Calculated properties

Formula  Space group  System  Method  Work function [eV]
Ru5Co2  R-3m  (11-20) surface, 5.3 Å film  r2SCAN  4.49
La<sub>2</sub>P<sub>2</sub>PtRh  P-6m2  (11-20) slab, 4.1-Å-thick slab  r2SCAN  3.55
C<sub>4</sub>HfMoTa<sub>2</sub>  C2/m  (010) slab, 4.7-Å-thick slab  HSE06  4.01
HfMn<sub>3</sub>Ta<sub>2</sub>  P4/mmm  (110) slab, 4.3-Å-thick slab  PBEsol  4.37